PBEsol predicts that Sc2Sn [P4/nmm] has an E_form of -0.62 eV per atom.